Simulation summary

With GGA-PBE, we obtain for CdMgC2S6 in No. 148 (+1% biaxial strain in the (0001) plane) a cell volume per atom of 19.9 Å³/atom.
Calculations on ordered Zr0.125Hf0.875Si in No. 47 with r2SCAN meta-GGA yield a maximum first-shell Zr–neighbour separation r_max of 3.100 Å.
Calculations on Sc5Al2P7 in No. 12 (-1% biaxial strain in the (010) plane) with LAK yield a DOS within ~0.4 eV of EF of 0.086 states/eV per atom.
With PBE+U, we obtain for GdNi8As2P3 in No. 59 a length of lattice vector a of 3.619 Å, a unit-cell parameter b of 10.59 Å and a c lattice constant of 9.705 Å.
Calculations on ordered Si0.5Ge0.5 in No. 119 with DFT-LDA yield a cell volume per atom of 16.3 Å³/atom.
Calculations on ordered Ga0.5Al0.5Sb in No. 160 with PET-OMat-S+D3(BJ) (machine-learned potential) yield a G_VRH of 29.25 GPa, a VRH Young's modulus of 73.50 GPa, a C11 of 95.39 GPa, a C12 of 30.93 GPa, a C13 of 24.55 GPa and a C33 of 102.2 GPa.
With GGA-PBEsol, we obtain for AlRhCo2 in No. 166 a formation enthalpy of -0.07 eV per atom.
With GGA-PBE, we obtain for Ti4NiAl11 in P4mm a cell volume per atom of 15.5 Å³/atom.